First-principles data

r²SCAN+SOC run on Si4CGe3 in I-42m, (100) surface, 13.1 Å film finished: calculated lowest direct bandgap = 0.200 eV
PET-OMat-S (machine-learned potential) run on manganese aluminum in Pm-3m, substitutional Sn on the Mn site, 1 in 16 finished: ΔE_sub = 2.69 eV
BEEF-vdW run on Hf3C2Si in P63/mmc, neutral missing Hf atom (6-fold site), 36-atom cell finished: electronic density of states near the Fermi level (within about 0.4 eV) = 0.254 states/eV per atom
WC run on Ca8Sb5Te in I-4 finished: electronic density of states near the Fermi level (within about 0.4 eV) = 0.471 states/eV per atom